First-principles data

Crystal	Symmetry	Functional	Result
Ca3Cu2Ga7	R-3m, No. 166	r2SCAN	ωp 5.45 eV; RMS Fermi velocity 7.72 ×10⁵ m/s; resistivity–mean free path product (ρλ) 13.6 ×10⁻¹⁶ Ω m²; minimum plasma frequency 4.28 eV; ħω_p (max) 5.95 eV; ρλ along the most favorable axis 11.8 ×10⁻¹⁶ Ω m²
LaCo4B	P6/mmm, No. 191	r2SCAN	ωp 3.04 eV; RMS Fermi velocity 2.91 ×10⁵ m/s; resistivity–mean free path product (ρλ) 18.5 ×10⁻¹⁶ Ω m²; minimum plasma frequency 2.55 eV; ħω_p (max) 3.83 eV; ρλ along the most favorable axis 15.4 ×10⁻¹⁶ Ω m²
Sc6GeAs5	C2/m, No. 12	r2SCAN	ωp 3.09 eV; RMS Fermi velocity 5.88 ×10⁵ m/s; resistivity–mean free path product (ρλ) 31.9 ×10⁻¹⁶ Ω m²; minimum plasma frequency 3.04 eV; ħω_p (max) 3.17 eV; ρλ along the most favorable axis 30.8 ×10⁻¹⁶ Ω m²
W2Ru5AlB2	P4/mbm, No. 127	r2SCAN	ωp 3.30 eV; RMS Fermi velocity 4.88 ×10⁵ m/s; resistivity–mean free path product (ρλ) 24.0 ×10⁻¹⁶ Ω m²; minimum plasma frequency 1.53 eV; ħω_p (max) 5.29 eV; ρλ along the most favorable axis 10.1 ×10⁻¹⁶ Ω m²
Hf6Al7	R-3m, No. 166	r2SCAN	ωp 2.32 eV; RMS Fermi velocity 3.14 ×10⁵ m/s; resistivity–mean free path product (ρλ) 30.6 ×10⁻¹⁶ Ω m²; minimum plasma frequency 2.21 eV; ħω_p (max) 2.54 eV; ρλ along the most favorable axis 26.9 ×10⁻¹⁶ Ω m²
Sr2PtIn6	P-3m1, No. 164	r2SCAN	ωp 4.41 eV; RMS Fermi velocity 6.50 ×10⁵ m/s; resistivity–mean free path product (ρλ) 17.4 ×10⁻¹⁶ Ω m²; minimum plasma frequency 4.30 eV; ħω_p (max) 4.47 eV; ρλ along the most favorable axis 16.7 ×10⁻¹⁶ Ω m²
Mn3Be2Si4	C2/c, No. 15	r2SCAN	ωp 0.79 eV; RMS Fermi velocity 1.31 ×10⁵ m/s; resistivity–mean free path product (ρλ) 115 ×10⁻¹⁶ Ω m²; minimum plasma frequency 0.63 eV; ħω_p (max) 0.95 eV; ρλ along the most favorable axis 86.6 ×10⁻¹⁶ Ω m²
Ta5Ir4Pd	P4/mmm, No. 123	r2SCAN	ωp 6.38 eV; RMS Fermi velocity 6.04 ×10⁵ m/s; resistivity–mean free path product (ρλ) 7.66 ×10⁻¹⁶ Ω m²; minimum plasma frequency 4.97 eV; ħω_p (max) 6.97 eV; ρλ along the most favorable axis 6.37 ×10⁻¹⁶ Ω m²
Ba2Pt4Zn3Ga	P-4m2, No. 115	r2SCAN	ωp 4.02 eV; RMS Fermi velocity 5.46 ×10⁵ m/s; resistivity–mean free path product (ρλ) 18.0 ×10⁻¹⁶ Ω m²; minimum plasma frequency 2.66 eV; ħω_p (max) 4.55 eV; ρλ along the most favorable axis 14.1 ×10⁻¹⁶ Ω m²
TiNb4V	P-1	r2SCAN	ωp 4.77 eV; RMS Fermi velocity 3.40 ×10⁵ m/s; resistivity–mean free path product (ρλ) 7.92 ×10⁻¹⁶ Ω m²; minimum plasma frequency 3.94 eV; ħω_p (max) 5.26 eV; ρλ along the most favorable axis 6.47 ×10⁻¹⁶ Ω m²
Au6AlBi	P4/mmm, No. 123	r2SCAN	ωp 5.18 eV; RMS Fermi velocity 7.97 ×10⁵ m/s; resistivity–mean free path product (ρλ) 15.9 ×10⁻¹⁶ Ω m²; minimum plasma frequency 5.01 eV; ħω_p (max) 5.27 eV; ρλ along the most favorable axis 15.2 ×10⁻¹⁶ Ω m²
Ni3Ir	Pmm2	r2SCAN	ωp 5.32 eV; RMS Fermi velocity 2.92 ×10⁵ m/s; resistivity–mean free path product (ρλ) 6.55 ×10⁻¹⁶ Ω m²; minimum plasma frequency 4.55 eV; ħω_p (max) 6.21 eV; ρλ along the most favorable axis 5.11 ×10⁻¹⁶ Ω m²
La2Ru2In	C2/c, No. 15	r2SCAN	ωp 2.23 eV; RMS Fermi velocity 3.30 ×10⁵ m/s; resistivity–mean free path product (ρλ) 35.0 ×10⁻¹⁶ Ω m²; minimum plasma frequency 1.59 eV; ħω_p (max) 2.81 eV; ρλ along the most favorable axis 22.8 ×10⁻¹⁶ Ω m²
Tl3Cr2Cl7	I4/mmm, No. 139	r2SCAN+U+rVV10	ωp 1.67 eV; RMS Fermi velocity 4.13 ×10⁵ m/s; resistivity–mean free path product (ρλ) 90.8 ×10⁻¹⁶ Ω m²; minimum plasma frequency 0.06 eV; ħω_p (max) 2.05 eV; ρλ along the most favorable axis 60.7 ×10⁻¹⁶ Ω m²
MoCoRu2	P4/mmm, No. 123	r2SCAN	ωp 5.37 eV; RMS Fermi velocity 4.50 ×10⁵ m/s; resistivity–mean free path product (ρλ) 8.26 ×10⁻¹⁶ Ω m²; minimum plasma frequency 5.13 eV; ħω_p (max) 5.84 eV; ρλ along the most favorable axis 7.09 ×10⁻¹⁶ Ω m²
La2ScMgO	P4/mmm	r2SCAN	ωp 3.01 eV; RMS Fermi velocity 2.91 ×10⁵ m/s; resistivity–mean free path product (ρλ) 17.2 ×10⁻¹⁶ Ω m²; minimum plasma frequency 2.88 eV; ħω_p (max) 3.26 eV; ρλ along the most favorable axis 16.2 ×10⁻¹⁶ Ω m²
Y2Rh3CuGe4	P-4m2	r2SCAN	ωp 4.39 eV; RMS Fermi velocity 4.83 ×10⁵ m/s; resistivity–mean free path product (ρλ) 13.2 ×10⁻¹⁶ Ω m²; minimum plasma frequency 3.14 eV; ħω_p (max) 4.90 eV; ρλ along the most favorable axis 10.7 ×10⁻¹⁶ Ω m²
La2CoIr3As4	P-4m2, No. 115	r2SCAN	ωp 2.41 eV; RMS Fermi velocity 3.04 ×10⁵ m/s; resistivity–mean free path product (ρλ) 29.6 ×10⁻¹⁶ Ω m²; minimum plasma frequency 2.10 eV; ħω_p (max) 2.55 eV; ρλ along the most favorable axis 27.4 ×10⁻¹⁶ Ω m²
Mg3Ga	P6_3/mmc, No. 194	r2SCAN	ωp 6.84 eV; RMS Fermi velocity 9.07 ×10⁵ m/s; resistivity–mean free path product (ρλ) 10.4 ×10⁻¹⁶ Ω m²; minimum plasma frequency 6.74 eV; ħω_p (max) 7.03 eV; ρλ along the most favorable axis 9.86 ×10⁻¹⁶ Ω m²
Ir2CuSn4	R-3m	r2SCAN	ωp 5.49 eV; RMS Fermi velocity 7.89 ×10⁵ m/s; resistivity–mean free path product (ρλ) 13.1 ×10⁻¹⁶ Ω m²; minimum plasma frequency 3.71 eV; ħω_p (max) 6.19 eV; ρλ along the most favorable axis 10.4 ×10⁻¹⁶ Ω m²
NbVNi4	C2/m	r2SCAN	ωp 4.08 eV; RMS Fermi velocity 3.37 ×10⁵ m/s; resistivity–mean free path product (ρλ) 10.5 ×10⁻¹⁶ Ω m²; minimum plasma frequency 2.99 eV; ħω_p (max) 5.03 eV; ρλ along the most favorable axis 6.77 ×10⁻¹⁶ Ω m²
Sc3TiPt12	P4/mmm	r2SCAN	ωp 3.97 eV; RMS Fermi velocity 3.93 ×10⁵ m/s; resistivity–mean free path product (ρλ) 14.1 ×10⁻¹⁶ Ω m²; minimum plasma frequency 3.68 eV; ħω_p (max) 4.10 eV; ρλ along the most favorable axis 13.1 ×10⁻¹⁶ Ω m²
La2AgAl7	P4mm, No. 99	r2SCAN	ωp 2.41 eV; RMS Fermi velocity 4.51 ×10⁵ m/s; resistivity–mean free path product (ρλ) 41.5 ×10⁻¹⁶ Ω m²; minimum plasma frequency 1.95 eV; ħω_p (max) 2.61 eV; ρλ along the most favorable axis 36.3 ×10⁻¹⁶ Ω m²
CaRhIrSi2	I-4m2, No. 119	r2SCAN	ωp 4.58 eV; RMS Fermi velocity 7.21 ×10⁵ m/s; resistivity–mean free path product (ρλ) 17.1 ×10⁻¹⁶ Ω m²; minimum plasma frequency 4.17 eV; ħω_p (max) 5.32 eV; ρλ along the most favorable axis 13.7 ×10⁻¹⁶ Ω m²
V2MoB2	P4/mbm	r2SCAN	ωp 3.83 eV; RMS Fermi velocity 4.11 ×10⁵ m/s; resistivity–mean free path product (ρλ) 14.5 ×10⁻¹⁶ Ω m²; minimum plasma frequency 3.55 eV; ħω_p (max) 4.34 eV; ρλ along the most favorable axis 10.9 ×10⁻¹⁶ Ω m²
Ni2Ge3	Pnma, No. 62	r2SCAN	ωp 3.90 eV; RMS Fermi velocity 6.42 ×10⁵ m/s; resistivity–mean free path product (ρλ) 21.5 ×10⁻¹⁶ Ω m²; minimum plasma frequency 1.91 eV; ħω_p (max) 5.04 eV; ρλ along the most favorable axis 12.6 ×10⁻¹⁶ Ω m²
Ba2SnBiAs	P2_1/m, No. 11	r2SCAN+rVV10	ωp 0.66 eV; RMS Fermi velocity 2.67 ×10⁵ m/s; resistivity–mean free path product (ρλ) 366 ×10⁻¹⁶ Ω m²; minimum plasma frequency 0.40 eV; ħω_p (max) 0.89 eV; ρλ along the most favorable axis 237 ×10⁻¹⁶ Ω m²
Zr3Zn	Pm-3n, No. 223	r2SCAN	ωp 3.59 eV; RMS Fermi velocity 3.10 ×10⁵ m/s; resistivity–mean free path product (ρλ) 14.4 ×10⁻¹⁶ Ω m²
Pt9AgIn2	P4/mmm, No. 123	r2SCAN	ωp 4.63 eV; RMS Fermi velocity 3.58 ×10⁵ m/s; resistivity–mean free path product (ρλ) 9.13 ×10⁻¹⁶ Ω m²; minimum plasma frequency 4.25 eV; ħω_p (max) 4.82 eV; ρλ along the most favorable axis 8.58 ×10⁻¹⁶ Ω m²
Ca12Ni6Ga	Im-3, No. 204	r2SCAN	ωp 2.27 eV; RMS Fermi velocity 3.33 ×10⁵ m/s; resistivity–mean free path product (ρλ) 32.8 ×10⁻¹⁶ Ω m²; degree of spin polarization of the current -42 %
LuCrB4	Pbam, No. 55	r2SCAN	ωp 0.72 eV; RMS Fermi velocity 2.40 ×10⁵ m/s; resistivity–mean free path product (ρλ) 235 ×10⁻¹⁶ Ω m²; minimum plasma frequency 0.62 eV; ħω_p (max) 0.80 eV; ρλ along the most favorable axis 190 ×10⁻¹⁶ Ω m²
La3CuAu2In3	P-62m, No. 189	r2SCAN	ωp 2.93 eV; RMS Fermi velocity 4.19 ×10⁵ m/s; resistivity–mean free path product (ρλ) 25.7 ×10⁻¹⁶ Ω m²; minimum plasma frequency 2.17 eV; ħω_p (max) 4.04 eV; ρλ along the most favorable axis 14.8 ×10⁻¹⁶ Ω m²